DFT results

A sheet of GeSe (+2% biaxial strain in its plane) was studied in GGA-PBE, where its energy relative to the unstrained structure equals 4.589 meV atom⁻¹ and its mean in-plane stress (σ_xx + σ_yy)/2 (negative in compression) equals 0.905 N/m.